1. delafossite ScCuO2 [R-3m], Hf substituting for Cu, 1 in 7: r2SCAN+rVV10 total spin magnetic moment of the cell 1 μB, maximum local spin moment 0.193 μB
2. CuGa4AlTe8 [P-42m], Si substituting for Ga, 1 in 8: r²SCAN (remark: doubtful) total spin magnetic moment of the cell 0.479 μB, maximum local spin moment 0.059 μB
3. AuO [P21/c], N substituting for O, 1 in 16: PBEsol+SOC (remark: doubtful: the moment doesn't fit the electron count, so bands are partly filled on this k-mesh) total spin magnetic moment of the cell 0.876 μB, maximum local spin moment 0.420 μB, largest single-atom μ<sub>orb</sub> (magnitude) 0.052 μB
4. Rb2AgAuH6 [I4/mmm], neutral Ag vacancy, 40-atom cell: HLE16 total spin magnetic moment of the cell 1 μB, maximum local spin moment 0.122 μB
5. Ga<sub>3</sub>SeS<sub>2</sub>, cadmium-for-gallium substitution (site 4 of 6) in a sheet, 1 out of 18: PBEsol total spin magnetic moment of the cell 1 μB, maximum local spin moment 0.107 μB
6. Ga<sub>2</sub>AlB<sub>5</sub>N<sub>8</sub> [Pm, no. 6], neutral nitrogen vacancy (site 5 of 8), 32 atoms per supercell: PBEsol (remark: doubtful) total spin magnetic moment of the cell 0.123 μB, maximum local spin moment 0.019 μB
7. CaTiF6 [Fm-3m], O substituting for F, 1 in 24: AM05 total spin magnetic moment of the cell 1 μB, maximum local spin moment 0.861 μB
8. HfZr<sub>3</sub>S<sub>4</sub>Se<sub>4</sub> [P1, no. 1], neutral selenium vacancy (site 4 of 4), 24 atoms per supercell: rVV10 (remark: doubtful: it relaxed to a cell whose proportions differ from the given one's by over 8%) total spin magnetic moment of the cell 1.003 μB, maximum local spin moment 0.121 μB
9. GaBP2 [P3m1], neutral Ga vacancy (site 2 of 2), 32-atom cell: TM (remark: doubtful: the moment doesn't fit the electron count, so bands are partly filled on this k-mesh) total spin magnetic moment of the cell 0.875 μB, maximum local spin moment 0.067 μB
10. Cr<sub>3</sub>Mn<sub>3</sub>O<sub>8</sub> [C2/m, no. 12], neutral oxygen vacancy (site 2 of 3), 28 atoms per supercell: r²SCAN (remark: not the ground state) total spin magnetic moment of the cell 46 μB, maximum local spin moment 4.224 μB
11. CoCuF<sub>6</sub> [C2/m, no. 12], cadmium-for-copper substitution, 1 out of 4: r²SCAN total spin magnetic moment of the cell 23 μB, maximum local spin moment 3.355 μB
12. NaSrRhF6 [P312, #149], Cu_i[0] center, 27-atom cell: PBEsol total spin magnetic moment of the cell 1 μB, maximum local spin moment 0.421 μB
13. AcOBr [P4/nmm], neutral Ac interstitial, 24-atom cell: mTASK total spin magnetic moment of the cell 1 μB, maximum local spin moment 0.275 μB
14. SiO<sub>2</sub> [C2/m, no. 12], arsenic-for-oxygen substitution (site 8 of 8), 1 out of 24: r²SCAN total spin magnetic moment of the cell 1 μB, maximum local spin moment 0.411 μB
15. chalcopyrite CuBSe<sub>2</sub>, gallium-for-copper substitution, 1 out of 8: WC total spin magnetic moment of the cell 0.000 μB, maximum local spin moment 0.000 μB
16. Sr<sub>2</sub>CaI<sub>6</sub>, selenium-for-iodine substitution (next to 2 Ca and 1 Sr) in a sheet, 1 out of 18: r²SCAN total spin magnetic moment of the cell 1 μB, maximum local spin moment 0.604 μB